DFT results

| compound | symmetry | case | functional | result |
|---|---|---|---|---|
| Sc2PdCu2 | I4/mmm, No. 139 | - | HSE06 hybrid DFT | V/N 16.4 Å3/atom |
| Ni2AuZn | I4/mmm, No. 139 | - | r2SCAN meta-GGA | formation energy -0.08 eV/atom |
| MoIrCu2Al2 | Fmm2, No. 42 | - | HSE06 hybrid DFT | theoretical bandgap energy 0.00 eV |
| MgZnPt6 | Fm-3m | - | HISS | electronic density of states near the Fermi level (within about 0.2 eV) 0.626 states/eV per atom |
| In4As3PS4 | Cm, No. 8 | - | DFT (PBEsol) | V/N 21.0 Å3/atom |
| Na2TlSbO4 | I-42m, No. 121 | - | HSE06 hybrid DFT | average electron effective mass 0.80 m_e |
| C2H6Br5SeTa | Cmc21, No. 36 | -0.8% (100) biaxial strain | r2SCAN+D3(BJ) | maximum first-shell H–neighbour separation r_max 1.088 angstrom; lattice strain Δd/d_0 of the (100) planes 0.449 % |
| Gd3TiO | P-4m2 | on the lattice of Gd3ZrO | MACE-MPA-0 (machine-learned potential) | K_0 63 GPa |